We ran HISS on a Ge dangling bond (backed by three O) with P in place of the Ge near the interface of nitrided GeO2 on Ge(001) (5.1 Å into the amorphous GeO2 from interface 1) (remark: one site in one model; one charge is only metastable; the same calculation in HSE06 missed its lab check) and found that its defect level (+1/0) above EV of germanium is -0.58 eV. We ran HISS on threefold-coordinated Ge atom bonded to two Ge and one O, close to the Al2O3/Ge(001) interface (0.2 Å into the Ge from interface 2, the lower (001) face of Ge against Al2O3) (remark: one site in one model; a metastable level in HSE06; the same calculation in HSE06 failed its lab check on Si and SiC) and found that its defect level (+1/0) above EV of germanium is 0.50 eV and its defect level (0/-1) above EV of germanium is 0.44 eV.